formula & symmetry & system & method & remark & result & experimental value \\
\hline
Sr$_2$Rh$_3$Pt & #166 & V$_{Sr}$[0], 24-atom cell & GGA-PBEsol & - & density of states within about 0.4 eV of the Fermi energy 1.152 states/eV per atom & - \\
BaPt$_2$GeBi & #11 & - & r²SCAN & - & unit-cell edge length a 4.812 angstrom; b 4.697 angstrom; c-axis length 10.40 angstrom; mass per unit volume 11.43 g/cm^3; ⟨d$_{NN}$⟩ 2.727 angstrom; β (conventional cell) 90.73 ° & - \\
ZrS$_3$ & #11 & Rh$_{Zr}$, 1 in 8 & GGA-PBEsol & - & total spin magnetic moment of the cell 0.999 μB; highest spin moment of any atom 0.204 μB & - \\
2H-SnS$_2$ & #164 & Cd$_{Sn}$, 1 in 9 & rVV10 & - & theoretical max. energy gap near E$_F$ 0.777 eV; theoretical HOMO-LUMO gap 0.000 eV & undoped SnS2 (P-3m1): band gap = 2.17 eV \\
Au3Sn3Bi & R-3 & - & SevenNet-l3i5 (machine-learned potential) & doubtful: it relaxed to a cell whose proportions differ from the given one's by over 8% & enthalpy of formation -0.10 eV/atom & - \\
Zr3W3Al2C4 & P-3m1 & Hf substituting for W (6-fold site), 1 in 12 & PET-OMat-S (machine-learned potential) & - & ΔE$_{sub}$ -1.93 eV & - \\
Fe$_3$Pt$_2$Ni (101) surface & #123 & 10.3 Å film & r²SCAN & - & ⟨d$_{NN}$⟩ 2.500 angstrom; film thickness (nucleus to nucleus) 9.493 angstrom; min. internuclear distance 2.385 angstrom & - \\
Ca$_2$Au$_3$Sn$_2$ & #12 & V$_{Ca}$[0] (next to 6 Au, 2 Ca and 6 Sn), 42-atom cell & WC & - & density of states within about 0.4 eV of the Fermi energy 0.352 states/eV per atom & - \\